Simulation summary

With TASK, we obtain for Ca$_4$Co$_3$Ir$_3$Pb$_2$ intermetallic (space group R$\bar{3}$m) (+1% biaxial strain parallel to (0001)) a density of states within about 0.4 eV of the Fermi level of 0.660 states/eV per atom, a spin polarisation near the Fermi level of -31.77 % and a largest spin moment on one atom of 1.917 μB. In experiments on SnS2 (P-3m1), the refractive index is 2.16 (along c). With r²SCAN+D3(BJ), we obtain for tin(IV) sulfide (SnS$_2$) (space group P6$_3$/mmc) an onset of strong absorption (10 per μm) of 1.985 eV, a reflectance at 589 nm of 32.19 %, a refractive index at 589 nm of 3.479, an extinction coefficient at 589 nm of 0.678, a refractive index at 193 nm of 2.670 and an extinction coefficient at 193 nm of 2.547. Calculations on Cs$_2$MnFeC$_6$N$_6$ (space group Fm$\bar{3}$m) with GGA-PBEsol yield a volume of 15.2 Å³/atom. Calculations on Fe$_5$CoRh$_2$ intermetallic (space group I4/mmm) (-2.25% biaxial strain parallel to (001)) with r²SCAN yield a net moment of 2.33 μB/atom.